Computed values

| formula | symmetry | system | method | perpendicular strain ε⊥ along the (10-10) normal [%] |
|---|---|---|---|---|
| strontium zinc oxide (SrZnO2) | #166 | biaxially strained by -2% in the (10-10) plane | r²SCAN | 2.103 |
| Mg2Cd3S4Se | #160 | biaxially strained by +1.5% in the (10-10) plane | HSE | -1.510 |